DFT results

- a-InGaZnO4 (low density, 5.53 g/cc), O atom (bonded to 1 Ga and 2 Zn; 3.55 Å from the defect) at interstitial H (charge -1; as a hydroxyl; nearest metals Zn at 2.4 Å, In at 2.5 Å, In at 2.5 Å, In at 2.6 Å and Ga at 2.9 Å): LAK on r²SCAN geometries (remark: such values missed their lab check; a learned potential made the glass; it may ionize in a larger cell; metals trap two of the electrons, and in HSE06 such forms are almost never as stable as charge +1) quadrupole coupling C_Q of ¹⁷O 5.05 MHz
- amorphous TiO2 surface with an OH density of 4.1 nm⁻², reaction butanal → C4H7O* + H* (as an enolate), A = 1.46 nm² per cell: ωB97M-V//r²SCAN+rVV10 (remark: not checked against measurements; one patch of a glass that a learned potential made) reaction energy (from the separated reactants to the adsorbed products, with the surface annealed) -0.54 eV
- SiHMe3 adsorbed on bare TiN(100), molecularly adsorbed at 0.86 per nm²: r²SCAN+rVV10 net Bader charge on the adsorbate -0.04 e, work function change on adsorption -0.45 eV
- monoclinic HfO2 (P21/c), F on O's site next to interstitial H, on the O site with 3 Hf neighbours at a mean 2.08 Å, net spin 0 μB at charge +2 and 1 μB at charge +1: HSE06 + one-dimensional multiphonon theory (remark: one charge is never the lowest (negative U); the pair isn't bound at some charges; from an extrapolated curve; near or past the s-wave limit, so it only shows fast capture; such values missed their lab check badly, and real capture can be far faster) direct multiphonon capture cross-section at 300 K (electron capture at charge +2) 2.8e-13 cm², direct multiphonon capture cross-section at 150 K (electron capture at charge +2) 2.8e-13 cm², direct multiphonon capture cross-section at 450 K (electron capture at charge +2) 2.8e-13 cm², direct multiphonon capture coefficient at 300 K (electron capture at charge +2) 2.6e-06 cm³/s, activation energy of the capture cross-section near 300 K (electron capture at charge +2) 0.00 eV
- Fe-doped polar orthorhombic HfO2 (Pca2₁) with Fe on 18.8% of cation sites and charge-compensating vacancies on 4.69% of O sites, 0 GPa, Hf26Fe6O61 quasirandom supercell, single configuration, single domain, 1-axis on the long axis, 3-axis on the polarization vector as defined from cubic fluorite: GGA-PBEsol (remark: not checked against measurements; the gap is narrow, which makes responses unsure) piezoelectric constant e33 -1.38 C/m², piezoelectric constant e31 -1.47 C/m², piezoelectric constant e32 -1.38 C/m², piezoelectric constant e15 -0.05 C/m², piezoelectric constant e24 0.58 C/m²
- wz-Ga0.75Sc0.25N with a cation-site In concentration of 12.5%, unstressed, disorder represented by a single Ga30Sc12In6N48 quasirandom cell: r²SCAN+rVV10 mean Bader charge of Ga 1.65 e, mean Bader charge of In 1.55 e, mean Bader charge of Sc 1.90 e, mean Bader charge of N -1.70 e
- tetragonal (P42/nmc) ZrO2 co-doped with 6.25 at.% Gd and 6.25 at.% Ta (cation basis), unstressed, disorder represented by a single Zr28Gd2Ta2O64 quasirandom cell: r²SCAN+rVV10 mean Bader charge of Gd 2.22 e, mean Bader charge of Zr 2.70 e, mean Bader charge of Ta 3.00 e, mean Bader charge of O -1.34 e
- monoclinic ZrO2(-111) ALD starting surface with 4.5 bridging hydroxyls (OH) per nm², reaction O-H* + O-Zr(NMe2)3* → (O)2Zr(NMe2)2* + HNMe2 (later ligand exchange; following O-H* + Zr(NMe2)4 → O-Zr(NMe2)3* + HNMe2; the grafted Zr is bonded to two O of the surface), A = 1.33 nm² per surface cell: transition-state theory on RPBE//r²SCAN+rVV10 (remark: r2SCAN+rVV10 missed its lab check on barriers; the products lie above the transition state) log10 of the rate constant of crossing the barrier in s⁻¹ (100 °C) 3.4, log10 of the rate constant of crossing the barrier in s⁻¹ (200 °C) 5.5, log10 of the rate constant of crossing the barrier in s⁻¹ (300 °C) 6.9, log10 of the rate constant of crossing the barrier in s⁻¹ (400 °C) 7.8
- interstitial H in amorphous In-Zn oxide (In:Zn = 1:5): HISS (remark: a learned potential made the glass; not checked against measurements; some of its traps are shallow in r2SCAN, and may ionise in a larger cell) standard deviation over samples of the transition level (+1/-1, between each charge's most stable site) 0.24 eV
- layered hexagonal AlN alloyed with Yb (33.3% of the cation sublattice), flat layers imposed, unstressed, disorder represented by a single Al32Yb16N48 quasirandom cell: HSE06 on r²SCAN+rVV10 geometries (remark: this method missed its lab check; 4f levels left out) computed band gap (counting any defect levels) 2.64 eV
- an isolated pair of neutral P and W atoms, lowest electronic state found, relative to the separate atoms: scalar-relativistic PBE0 (remark: not checked against measurements) interaction energy (0.25 Å apart) 10299.8 eV, interaction energy (0.3 Å apart) 6554.5 eV, interaction energy (0.35 Å apart) 4386.1 eV, interaction energy (0.4 Å apart) 3046.4 eV, interaction energy (0.45 Å apart) 2160.7 eV, interaction energy (0.5 Å apart) 1552.7 eV
- bare Mo(110), N,N-dimethylaniline adsorbed, 1.12 nm² cell, gas at 10 Pa: transition-state theory on r²SCAN+rVV10 log10 of the equilibrium fractional coverage by the intact molecule, ignoring reactions (250 °C) 0.0
- alpha-alumina, interstitial iron, charge +1, spin 3/2, about Ci symmetry, nucleus: O with 4 Al at 1.88 to 2.04 Å and 1 Fe at 2.08 Å, 2.08 Å from the atom with the most spin, mean of 2 alike: r²SCAN on HSE06 geometries quadrupole coupling eQVzz/h of ¹⁷O 1.71 MHz, net spin on the atom (in its Voronoi cell) 0.041 electrons
- AlH(N(CH3)2)2 on the Al/Ni-terminated NiAl(110) surface: detailed balance with unit sticking on r²SCAN+rVV10//rev-vdW-DF2 (remark: the same calculation in rev-vdW-DF2 missed its lab check on binding energies) log10 of the desorption rate constant in s⁻¹ (200 °C) -12.2, log10 of the desorption rate constant in s⁻¹ (300 °C) -6.7, log10 of the desorption rate constant in s⁻¹ (400 °C) -2.9
- copper (Cu) (No. 225), (110) cleavage through a layer of substitutional Sn on Cu sites, tin sheet concentration 2.77/nm², equivalent to 1 in every 4 primitive planar cells, neutral supercell, split at an interlayer distance of 1.26 Å: r²SCAN (remark: not checked against measurements) relaxed work of separation (both faces together) 2.95 J/m²
- (101) face of alpha-cristobalite SiO2 carrying 4.9 hydroxyls per square nanometre as single silanols, Al atom (in C2H6AlO; bonded to O and C, and to 2 O of the surface) of the adsorbed product of the step O-AlEt2* + H2O → O-AlEt(OH)* + C2H6 (earlier: AlEt3 monomer binds at O-H and loses Et as C2H6), adsorption density 0.61 nm⁻²: HSE06 ΔSCF on r²SCAN+rVV10 geometries (remark: not checked against measurements; the product may have lower forms) core-level Al 2p3/2 binding-energy shift (relative to Al bonded to 3 C in gaseous AlEt3) 0.63 eV
- pseudomorphic platinum on TiN(111) with a complete oxygen monolayer in the next nitrogen sites: GGA-PBEsol (remark: the same calculation in r2SCAN+rVV10 missed its lab check on wetting; an idealized termination) energy per atom to add monolayer 1 from the unstrained bulk metal (negative if it wets) 2.06 eV, energy per atom to add monolayer 2 from the unstrained bulk metal 0.05 eV, energy per atom to add monolayer 3 from the unstrained bulk metal 0.04 eV, change in surface energy from the first monolayer, against the bulk metal 4.27 J/m²
- P42/nmc tetragonal Hf0.5Zr0.5O2:(Ta,N), Ta on 6.25% of cation sites, N on 3.12% of anion sites, unstressed, disorder represented by a single Hf15Zr15Ta2O62N2 quasirandom cell: HSE06 on r²SCAN+rVV10 geometries (remark: not checked against measurements) computed band gap (counting any defect levels) 5.29 eV
- InCl3 adsorbed on Ru(0001), with a quarter layer of O in hcp hollows (2×2), coverage 0.99 per nm², reacted: split into In (on Ru) and 3 × Cl (on Ru), 3 In-Cl bonds opened: r²SCAN+rVV10 (remark: not checked against measurements; counts from the monomer, though the vapour can be largely dimers; other products may be lower) reactive adsorption energy from the gas (negative if exothermic) -3.35 eV
- gas-phase dissociation [(CuBr)2]⁻ (rearranged) → CuBr⁻ + CuBr: ωB97M-V//ωB97X-D3(BJ) (remark: not checked against measurements) dissociation energy at 0 K 2.39 eV
- SiMe3Cl adsorbed on bare wurtzite ZnO(10-10), molecularly adsorbed at 0.75 per nm²: r²SCAN+rVV10 (remark: not checked against measurements; at best metastable, as a reacted form is lower in r2SCAN+rVV10) adsorption energy (negative if bound) -0.96 eV
- dissociation of adsorbed H2O into adsorbed OH and H on O-precovered Ir(111) (9.7 O atoms per nm²), in-plane cell area 1.03 nm²: optB88-vdW//rev-vdW-DF2 (remark: the same calculation in rev-vdW-DF2 missed its lab check on clean surfaces' barriers; the layer rearranges into a higher form than its reference, and a lower one may exist; the search may have missed a lower arrangement of the layer) activation barrier from the adsorbed reactant 1.30 eV, reverse activation barrier from the separately adsorbed products 0.29 eV, energy of the transition state relative to the gas-phase reactant 0.98 eV, energy of the transition state less that on the clean surface, both relative to the gas 0.69 eV
- single W adatom on W(110) under 1.5% biaxial tensile strain: GGA-PBEsol (remark: not checked against measurements) hopping diffusion barrier in the easiest direction 0.982 eV
- H-covered Ge(001)-2×1, strained by −1.5% in its plane, reaction H* + H* → H2(g) (recombinative desorption) at the two atoms of one dimer (Ge-H and Ge-H), 2.48 nm² cell: HSE06-D3(BJ)//r²SCAN+rVV10 with a ωB97M-V cluster correction (remark: not checked against measurements) reaction energy (to the separated products) 1.50 eV, reaction energy (to the adsorbed products, before desorption) 1.40 eV, desorption energy of the gaseous product 0.09 eV